DFT results

With r²SCAN+rVV10, we obtain for AlMe2Cl adsorbed on fluorinated bixbyite Y2O3(111), with 3.1 bridging F per nm² (molecularly adsorbed at 0.52 per nm²) a shortest bond from adsorbate Cl to surface Y of 2.80 Å, a shortest bond from adsorbate Al to surface O of 1.79 Å, a largest change in Al-Cl bond length on adsorption of 0.201 Å and a largest change in Al-C bond length on adsorption of 0.038 Å.